MgZnCdS3 (P1) was studied in hybrid DFT (HSE06), where its frequency of the lowest Γ-point optical mode (negative values denote imaginary frequencies) equals 56.77 1/cm.

Ca2SnF8 (C2/m) was studied in DFT (r2SCAN), where its frequency of the lowest Γ-point optical mode (negative values denote imaginary frequencies) equals 108.8 1/cm.

LaYOs2Ge2Si4 (Amm2) was studied in DFT-PBEsol, where its frequency of the lowest Γ-point optical mode (negative values denote imaginary frequencies) equals 91.40 1/cm.

Within r²SCAN+D3(BJ), CdGa2GeO6 (P-3m1) is found to have a frequency of the lowest Γ-point optical mode (negative values denote imaginary frequencies) of 43.03 1/cm.

Within rVV10, GeSc2Te4 (R-3m) (+1% (0001) biaxial strain) is found to have a frequency of the lowest Γ-point optical mode (negative values denote imaginary frequencies) of 40.95 1/cm.

Within HSE03, Zr2CrN (R-3m) is found to have a frequency of the lowest Γ-point optical mode (negative values denote imaginary frequencies) of 92.79 1/cm.

Within PET-OMat-S (machine-learned potential), SrSc2HfO6 (P-3m1) is found to have a frequency of the lowest Γ-point optical mode (negative values denote imaginary frequencies) of 63.09 1/cm, a direction-averaged lattice contribution to the thermal conductivity at 300 K of 3.372 W/m·K, a κ_ph(300 K) perpendicular to the c axis of 3.949 W/m·K, a lattice thermal conductivity in the c direction at 300 K of 2.219 W/m·K and an isotopically pure lattice thermal conductivity κ_pure at 300 K, averaged over x, y and z of 3.376 W/m·K.

ordered In0.8Ga0.2P0.8As0.2 (Imm2) was studied in DFT-PBEsol, where its frequency of the lowest Γ-point optical mode (negative values denote imaginary frequencies) equals 45.85 1/cm.

Within hybrid DFT (HSE06), RbCa2TaO5 (Immm) is found to have a frequency of the lowest Γ-point optical mode (negative values denote imaginary frequencies) of 93.99 1/cm.

AuCd-type MoPt ([001] axis strained uniaxially by -0.5%) was studied in DFT (r2SCAN), where its frequency of the lowest Γ-point optical mode (negative values denote imaginary frequencies) equals 96.79 1/cm.

Within HSE12s, Pd2CuGa (P4/mmm) is found to have a frequency of the lowest Γ-point optical mode (negative values denote imaginary frequencies) of 108.5 1/cm.

Within PET-OMat-S (machine-learned potential), HfTi4VN6 (P3m1) is found to have a frequency of the lowest Γ-point optical mode (negative values denote imaginary frequencies) of 89.47 1/cm.